Computed values

According to EAM (force field), Pd<sub>5</sub>Ag<sub>4</sub> (I4/mmm) (remark: without LO-TO splitting) has a highest Γ-point phonon frequency of 175 cm^-1.

At the PET-OMat-S (machine-learned potential) level, CsZnAs (C2/m) (remark: without LO-TO splitting) shows a highest Γ-point phonon frequency of 236 cm^-1.

At the PBEsol level, WRh3 (Pmmn) (remark: without LO-TO splitting) shows a highest Γ-point phonon frequency of 254 cm^-1.

At the MACE-MPA-0 (machine-learned potential) level, Ca<sub>2</sub>ZnGa<sub>6</sub> (C2/m) (remark: without LO-TO splitting) shows a highest Γ-point phonon frequency of 196 cm^-1.

According to PET-OMAD-S (machine-learned potential), B<sub>2</sub>NP (Pmc2<sub>1</sub>) (remark: without LO-TO splitting) has a highest Γ-point phonon frequency of 911 cm^-1.

According to PBEsol, SrMgPd<sub>2</sub> (R-3m) (remark: without LO-TO splitting) has a highest Γ-point phonon frequency of 295 cm^-1.

According to MACE-MPA-0 (machine-learned potential), BaLaCuS<sub>3</sub> (P2<sub>1</sub>/m) (remark: without LO-TO splitting) has a highest Γ-point phonon frequency of 271 cm^-1.

According to PET-MAD-S 1.6 (machine-learned potential), Pd6Au3In2Sb (Immm) (remark: without LO-TO splitting) has a highest Γ-point phonon frequency of 170 cm^-1.

At the PBEsol level, La<sub>8</sub>Zn (I4/mmm) (remark: without LO-TO splitting) shows a highest Γ-point phonon frequency of 95 cm^-1.

According to PBEsol, CsHSe (R3m) (remark: without LO-TO splitting) has a highest Γ-point phonon frequency of 2286 cm^-1.

According to PBEsol, Ta<sub>4</sub>Mo (I4/m) (remark: without LO-TO splitting) has a highest Γ-point phonon frequency of 205 cm^-1.

At the PET-MAD-S 1.6 (machine-learned potential) level, RbPdF<sub>6</sub> (R-3m) (remark: without LO-TO splitting) shows a highest Γ-point phonon frequency of 618 cm^-1.

At the PBEsol level, Ca<sub>4</sub>BiTe<sub>2</sub>I (I4/mmm) (remark: without LO-TO splitting) shows a highest Γ-point phonon frequency of 176 cm^-1.

According to PBEsol, MnAsSe (P2<sub>1</sub>/c) (remark: without LO-TO splitting) has a highest Γ-point phonon frequency of 333 cm^-1.

At the PBEsol level, NbPt<sub>8</sub> (I4/mmm) (remark: without LO-TO splitting) shows a highest Γ-point phonon frequency of 200 cm^-1.

At the SevenNet-l3i5 (machine-learned potential) level, InAuZrTe<sub>3</sub> (P2<sub>1</sub>/m) (remark: doubtful: it relaxed to a cell whose proportions differ from the given one's by over 8%; without LO-TO splitting) shows a highest Γ-point phonon frequency of 182 cm^-1.